DFT results

## hexagonal WC (space group P-6m2), neutral W vacancy, under -3% of biaxial strain in the (0001) plane, 36-atom cell, C-rich
MACE-MPA-0 (machine-learned potential) results
ΔEf: 4.38 eV

## Fe3Ge (space group Pm-3m), neutral N interstitial, 32-atom cell, Fe-rich
PBEsol results
ΔEf: -0.31 eV

## ordered Ge0.25Si0.75O2 (space group P2/m, monoclinic), neutral missing Si atom (site 2 of 2), 48-atom supercell, referenced to the pure elements
LDA results
remark: doubtful: it includes the strain energy of another functional's geometry
ΔEf: 14.42 eV

## Ni1 Pt1 Si2 (space group Pmc21, orthorhombic), neutral Pt-on-Ni antisite defect, 32-atom supercell, referenced to the pure elements
r²SCAN+rVV10 results
ΔEf: -0.30 eV

## ordered GaSe0.75S0.25 (space group P3m1, trigonal), neutral Se-on-S antisite defect (site 1 of 2), 48-atom supercell, referenced to the pure elements
PBE+D3(BJ) results
ΔEf: 0.26 eV

## Mo1 Nb1 S1 Se3 (space group P3m1, trigonal), neutral missing S atom, 24-atom supercell, referenced to the pure elements
MACE-MPA-0 (machine-learned potential) results
remark: doubtful: it includes the strain energy of another functional's geometry
ΔEf: 2.74 eV

## Ag1 Au1 Li2 O2 (space group Fmmm, orthorhombic), neutral missing Ag atom, 36-atom supercell, referenced to the pure elements
PET-MAD-S 1.6 (machine-learned potential) results
ΔEf: 0.65 eV

## F6 K2 Ti1 (space group P-3, trigonal), neutral F self-interstitial, 27-atom supercell, referenced to the pure elements
PBE results
ΔEf: 0.93 eV

## Fe6PtNi (space group Fm-3m), neutral Fe-on-Pt antisite, 32-atom cell, from the pure elements
PBE results
ΔEf: 0.88 eV

## CuPt-ordered In0.5Ga0.5P, neutral Ga-on-In antisite defect, 28-atom supercell, referenced to the pure elements
PET-OMAD-S (machine-learned potential) results
ΔEf: -0.49 eV

## CsGeBr2I (space group Pm), neutral Br interstitial, 30-atom cell, from the pure elements
PET-OMat-S+D3(BJ) (machine-learned potential) results
ΔEf: -0.74 eV

## In1 N3 Sc1 Y1 (space group I4mm, tetragonal), neutral missing Sc atom, 30-atom supercell, referenced to the pure elements
PET-OMat-S (machine-learned potential) results
ΔEf: 8.13 eV

## In3Al3As2Sb4 (space group P3m1), neutral Al-on-In antisite (site 1 of 3), 48-atom cell, from the pure elements
PBEsol results
ΔEf: -0.15 eV

## zinc blende CdSe (space group F-43m, cubic), neutral Se self-interstitial, 32-site supercell, μ_Cd at the Cd-rich limit
PBEsol results
ΔEf: 2.65 eV

## S2 Se2 Ta1 W1 (space group P-6m2, hexagonal), neutral missing Se atom, 24-atom supercell, referenced to the pure elements
vdW-DF-C09 results
remark: doubtful: it includes the strain energy of another functional's geometry
ΔEf: 2.62 eV

## Cd2 S1 Se2 Zn1 (space group I-4m2, tetragonal), neutral missing Se atom, 30-atom supercell, referenced to the pure elements
PBE results
ΔEf: 2.54 eV

## ThOSe (space group P4/nmm), neutral O vacancy, 24-atom cell, from the pure elements
MACE-MPA-0+D3(BJ) (machine-learned potential) results
ΔEf: 6.66 eV

## Ti2SiGe (space group Pmmm), neutral Si vacancy, 32-atom cell, from the pure elements
PBE results
remark: doubtful: it includes the strain energy of another functional's geometry
ΔEf: 1.64 eV

## CeLaSb2Te2 (space group P4mm), neutral Te vacancy (next to 4 Ce and 1 La), 24-atom cell, from the pure elements
PBEsol results
ΔEf: 3.06 eV

## ordered ZnTe0.25Se0.75 (space group P-43m, cubic), neutral Se-on-Te antisite defect, 32-atom supercell, referenced to the pure elements
PBE results
ΔEf: -0.60 eV

## Cu1 Rh2 Se4 (space group I41/amd, tetragonal), neutral Se self-interstitial, 28-atom supercell, referenced to the pure elements
r²SCAN results
remark: doubtful: it includes the strain energy of another functional's geometry
ΔEf: 2.87 eV

## Hf3 Mo1 N6 W1 Zr1 (space group R3, rhombohedral), neutral missing Hf atom (site 2 of 3), 48-atom supercell, referenced to the pure elements
optB86b-vdW results
remark: doubtful: it includes the strain energy of another functional's geometry
ΔEf: 2.29 eV

## As2 Ga1 In5 P4 (space group P1, triclinic), neutral missing P atom (site 2 of 4), 24-atom supercell, referenced to the pure elements
PBEsol results
ΔEf: 2.14 eV

## Mo3 S8 Ti1 (space group P-6m2, hexagonal), neutral missing Mo atom (site 1 of 2), 36-atom supercell, referenced to the pure elements
LDA results
remark: doubtful: it includes the strain energy of another functional's geometry
ΔEf: 7.16 eV

## Al1 Ga2 In1 N6 Y2 (space group P1, triclinic), neutral missing N atom (site 6 of 6), 36-atom supercell, referenced to the pure elements
r²SCAN results
remark: doubtful: it includes the strain energy of another functional's geometry
ΔEf: 3.07 eV

## ordered Mg0.6Zn0.4O (space group R-3m, rhombohedral), neutral missing Zn atom, 40-atom supercell, referenced to the pure elements
r²SCAN results
remark: doubtful: it includes the strain energy of another functional's geometry
ΔEf: 5.98 eV

## Mo4SSe7 (space group P3m1), neutral Mo vacancy (site 1 of 4), 36-atom cell, from the pure elements
PET-OMat-S+D3(BJ) (machine-learned potential) results
ΔEf: 5.21 eV

## ordered RuGe0.25Si0.75 (space group R3, rhombohedral), neutral missing Ge atom, 32-atom supercell, referenced to the pure elements
PBE results
remark: doubtful: it includes the strain energy of another functional's geometry
ΔEf: 1.87 eV

## GeSi2C2Sn (space group P3m1), neutral Sn interstitial, 24-atom cell, from the pure elements
PBE results
remark: doubtful: it includes the strain energy of another functional's geometry
ΔEf: 4.38 eV

## RuCuAl4 (space group I422), neutral Ru-on-Cu antisite, 24-atom cell, from the pure elements
PET-OMat-S (machine-learned potential) results
ΔEf: -0.40 eV

## Cu4NH (space group P-42m), neutral H vacancy, under +1.2% of biaxial strain in the (001) plane, 24-atom cell, from the pure elements
PBEsol results
ΔEf: 0.19 eV

## Cd1 Hg5 Te6 (space group P31m, trigonal), neutral missing Hg atom (site 1 of 2), 36-atom supercell, referenced to the pure elements
PW91 results
remark: doubtful: it includes the strain energy of another functional's geometry
ΔEf: 1.00 eV